* VRh3 (Pm-3m): OFR2 E_f -0.40 eV per atom